Calculated properties

- zincblende CuBr: GFN1-xTB (tight binding) polycrystalline longitudinal elastic wave velocity v$_l$ 3.703 km/s, aggregate shear-wave velocity V$_S$ 1.552 km/s, Θ$_D$ (elastic) 180.0 K [experiment: longitudinal speed of sound 3.33 km/s (single crystal, low temperature, resonant Brillouin scattering), Debye temperature 207 K (300 K)]
- InGaN2 in Pmc21, (010) surface, 11.7 Å film: PW91 (remark: doubtful: it includes the strain energy of another functional's geometry) surface energy 1.48 J/m2
- tetragonal WSi$_2$, under -2.4% of biaxial strain in the (001) plane: PBE density of states within about 0.4 eV of the Fermi energy 0.152 states/eV per atom
- Al$_2$B$_3$P$_5$ in Cm, germanium replacing boron (site 3 of 3), 1 in 9: PBEsol substitutional energy 0.96 eV
- Al$_2$AsSb in R3m, neutral vacancy on the aluminum sublattice (next to 1 As and 3 Sb), 28-atom cell, from the pure elements: r2SCAN (remark: doubtful) E$_f$ 2.76 eV
- Ni2GeSi in Pmn21, (100) surface, 6.7 Å film: PBE work function Φ 4.65 eV
- hcp Ru (10$\bar{1}$0), 18.6 Å film: r2SCAN density of states within about 0.2 eV of the Fermi energy 1.003 states/eV per atom
- TiW$_4$ (0001) in R$\bar{3}$m, 13.8 Å film: WC density of states within about 0.2 eV of the Fermi energy 0.683 states/eV per atom
- wurtzite CdTe, manganese replacing cadmium, under +1.6% of biaxial strain in the (0001) plane, 25% Mn: LDA total spin moment m$_s$ of the cell 5 μB, highest spin magnetic moment among all atomic sites 4.106 μB
- SnBi (100) in I$\bar{4}$m2, 9.3 Å film: r2SCAN work function Φ 4.23 eV
- PdNiGe2 in Pmn21: PBEsol lowest zone-centre optic mode frequency (negative when imaginary) 89.80 cm-1
- rucklidgeite (PbBi2Te4) in R-3m, sheet, 2 layers: r²SCAN+rVV10 ionisation energy 5.26 eV
- Bi$_3$SbTe$_6$, 2D sheet: PBE enthalpy of mixing from the two-dimensional end members Sb$_2$Te$_3$ and Bi$_2$Te$_3$ of the same structure type 2.983 meV/atom
- InAlPSb in R3m: PET-OMAD-S (machine-learned potential) cell volume per atom 26.8 Å3/atom
- InGaSe$_2$, lead replacing indium in a sheet, 1 in 9: PBE unit-cell edge length a 3.971 angstrom, z$_{max}$ − z$_{min}$ of the atomic positions 5.261 angstrom, average bond length at the dopant site (4 nearest neighbors) 2.820 angstrom, relative change in area per atom 1.335 %
- Hf3ZrS8 in P-3m1: WC directionally averaged hole effective mass (harmonic mean) 0.621 m₀
- LaAgO$_2$ in R$\bar{3}$m, cerium replacing lanthanum, 1 in 7: PBE substitutional energy 0.27 eV
- hexagonal WO3 in P6/mmm, (11-20) surface, 8.7 Å film: r2SCAN ionisation energy 7.17 eV
- Pt$_2$SSe$_3$ in P2/m: PET-MAD-S 1.6 (machine-learned potential) (remark: doubtful: it includes the strain energy of another functional's geometry) ΔE$_f$ -0.43 eV per atom
- Ga3AlN4 in P3m1, (11-20) surface, 7.9 Å film: PBEsol surface energy 2.01 J/m2
- In$_5$P$_3$Sb$_2$ in R3m: r2SCAN ΔE$_f$ -0.26 eV per atom
- Sr$_2$InPO$_6$ (110) in Fm$\bar{3}$m, 10.9 Å film: PBEsol+D3(BJ) (remark: doubtful: it includes the strain energy of another functional's geometry) surface energy 2.09 J/m2
- delta′-Ti$_2$N, carbon replacing nitrogen, 1 in 10: r2SCAN density of states within about 0.4 eV of the Fermi energy 0.454 states/eV per atom
- TiAl$_2$ in Cmmm, hafnium replacing titanium, 1 in 12: PBEsol unit-cell edge length a 3.914 angstrom, cell parameter along the b axis 12.12 angstrom, unit cell dimension c 3.976 angstrom, average bond length at the dopant site (12 nearest neighbors) 2.853 angstrom, change in average atomic volume 0.962 %
- Al$_2$Cu in P$\bar{3}$m1, silicon replacing aluminum, 1 in 18: PBE unit-cell edge length a 2.861 angstrom, unit cell dimension c 6.222 angstrom, average bond length at the dopant site (12 nearest neighbors) 2.764 angstrom, change in average atomic volume -0.813 %
- B6N5P in Cm, O substituting for N (site 3 of 5), 1 in 15: PBE unit-cell edge length a 10.05 angstrom, cell parameter along the b axis 2.693 angstrom, unit cell dimension c 6.427 angstrom, average bond length at the dopant site (4 nearest neighbors) 1.790 angstrom, change in average atomic volume 1.405 %
- Mo2SeS3, sheet: PBE unit-cell edge length a 6.427 angstrom, cell parameter along the b axis 11.13 angstrom, mean distance to the closest neighbouring atom 2.432 angstrom, z$_{max}$ − z$_{min}$ of the atomic positions 3.455 angstrom, average bond length from Se to its 3 closest atoms 2.542 angstrom
- AgInSn (010) in Amm2, 6.9 Å film: PET-OMAD-S (machine-learned potential) surface energy 0.59 J/m2
- Al$_2$SiO$_5$ (001) in Cmcm, 9.1 Å film: PBE ionisation energy 7.91 eV
- Al$_2$NP in P3m1, neutral vacancy on the phosphorus sublattice, 36-atom cell, from the pure elements: PBEsol E$_f$ 1.36 eV
- CoNiSi2 in P21, (001) surface, 13.4 Å film: r2SCAN calculated energy gap 0.00 eV
- ZnSO4 in I-4, (100) surface, 10.0 Å film: PBEsol ionisation energy 8.33 eV